crystal; symmetry; method; result
Ba2Co2PaO6; R-3m; r2SCAN+U; sizes of spin moments (with spin-orbit coupling, Co) 2.15 μB
Ca2ZnSi2; C2/m, #12; r2SCAN; "elastic constant (C11) 100 GPa; elastic constant (C12) 25.2 GPa; elastic constant (C13) 32.7 GPa; elastic constant (C22) 129 GPa; elastic constant (C23) 32.0 GPa; elastic constant (C33) 114 GPa"